DFT results

crystal	space group	system	functional	remark	effective vibrational energy ħΩ of the charge +1 state along the +1/0 configuration coordinate [meV]	relaxation energy in charge state 0, from the equilibrium geometry of charge state +1 [eV]	Huang–Rhys factor on the q = 0 potential energy surface, starting from the q = +1 structure	effective vibrational energy ħΩ of the charge 0 state along the +1/0 configuration coordinate [meV]	PL FWHM (0 K, electron capture, initial charge +1) [eV]
monoclinic HfO$_{2}$	P2$_{1}$/c, #14	Cr$_{\mathrm{Hf}}$ center, M$_{tot}$ = 1 μ_B at q = +1, M$_{tot}$ = 2 μ_B at q = 0	DD-r²SCAN	such values missed their lab check	29	1.30	39	29	0.56